First-principles data

HSE06@PBE gives a (11-20) slab of ordered MgS0.25Se0.75 (#187) (6.7 Å thick) a calculated band gap of 3.2 eV.
DFT-PBE predicts that a neutral hydrogen interstitial in alpha-cristobalite SiO2 (simulation box of 24 atoms) has a calculated widest gap near the Fermi level of 3.650 eV and a calculated gap between filled and empty levels of 3.650 eV. Experimentally, undoped SiO2 (α-quartz, P3121) has a band gap of 8.9 eV.
r2SCAN+rVV10 predicts that ordered W0.5Mo0.5Se1.5Te0.5 (#31) (remark: doubtful: it includes the strain energy of another functional's geometry) has a formation energy of -0.5 eV per atom.
rev-vdW-DF2 predicts that an ultrathin sheet of CuFeCl4 (#12) (N = 2 layers) has a work function of 6.4 eV.
DFT-PBEsol predicts that a lead-on-gallium substitution (site 4 of 4) in a sheet of ordered GaSe0.75S0.25 (1/16 substitution) (remark: doubtful) has a work function of 4.5 eV.
DFT-PBE gives ordered Ga0.5Al1.5BAs3 (#8) a density of 4.287 g/cm³, a mean distance to the nearest neighbour of 2.259 Å, a lattice constant a of 14.35 Å, a lattice constant b of 3.791 Å, a lattice constant c of 9.170 Å and a β of the conventional cell of 105.1 °.
HSEsol gives an ultrathin sheet of GePtS2Se2 (#10) (N = 2 layers) a calculated band gap of 1.5 eV.
DFT-PBE predicts that a neutral arsenic-on-gallium antisite defect (site 3 of 3) in Ga5AlAs6 (#146) (simulation box of 48 atoms) (remark: doubtful) has a net spin moment of the cell of 0.165 μB and a largest spin moment on one atom of 0.012 μB.
r2SCAN+D3(BJ) predicts that a sheet of rhombohedral Bi2Se3 (R-3m) (3 layers) has an electron affinity of 5.0 eV.
DFT-PBEsol predicts that ScAlO3 (#161) has a hole mass (harmonic mean over directions) of 1.074 m_e, a shear modulus (Hill average) of 103.1 GPa, a Young's modulus (Hill average) of 262.0 GPa, an elastic constant C11 of 383.2 GPa and an elastic constant C12 of 178.5 GPa. As measured, ScAlO3 (perovskite, Pnma) has a shear modulus of 140 GPa (isotropic aggregate value).
r2SCAN+D3(BJ) gives an ultrathin sheet of ordered Sn0.5Ge0.5Se2 (#10) (1-layer-thick film) an electron affinity of 5.6 eV.
DFT-PBEsol gives ScInAlN3 (#156) an elastic Debye temperature of 695.7 K.